Computed values

compound, space group, theory, rigidity modulus [GPa], Young's modulus (Y) [GPa]
FeAl10Mo9O30 (iron aluminum molybdenum oxide), "P1, #1", r2SCAN+U, 62, 160
As9S7, "P1, #1", r2SCAN+rVV10, 7, 17
intermetallic ScMoAl, "Pnma, #62", r²SCAN, 62, 157
Ba4Y2Cu5FeO14, "Cmmm, #65", r²SCAN, 65, 165
Ti2Ge2F15, P3, r2SCAN+U+rVV10, 4, 10
cubic Laves phase HfW2, -, GGA-PBEsol, 98, 258
La4Al2N3 (lanthanum aluminum nitride), "P-3m1, #164", GGA-PBEsol, 32, 84
Zr4Ni3Ge (zirconium nickel germanide), "Pm, #6", GGA-PBEsol, 43, 118
KSr3N6 (potassium strontium nitride), "P4/nmm, #129", r2SCAN+rVV10, 17, 44
RbAlAs2S5, P1, r²SCAN, 9, 23
AuBO3, "P2_1/m, #11", r2SCAN+rVV10, 30, 77
intermetallic Mg2Ni3Pt, "P6_3/mmc, #194", r²SCAN, 62, 164
AgAuSc2O4 (silver gold scandium oxide), "R-3m, #166", r2SCAN+rVV10, 40, 110
Hf3NbSi4As4, "C2/m, #12", r²SCAN, 90, 221
Fe2CoSi3, Cmmm, r²SCAN, 99, 262
intermetallic TaW2Mo2, "I4/mmm, #139", r²SCAN, 136, 352